First-principles data

We ran r2SCAN, against HSE06's band edges on aluminum at an interstitial site (Al_i) in In4GeS4 (Pa-3) and found that its defect's deepest level, from the nearer band edge is 0.35 eV.